compound & symmetry & functional & remark & result \\
\hline
LiBa4AsSe3 & P3m1 & r2SCAN & the crystal is unstable & energy change ΔE on giving off solid Se 4.72 eV atom⁻¹ \\
NaYSe2 & P2/m & r2SCAN & - & energy change ΔE on giving off solid Se 3.97 eV atom⁻¹; mass of selenium liberated in step 1 relative to initial sample mass 29.3 % \\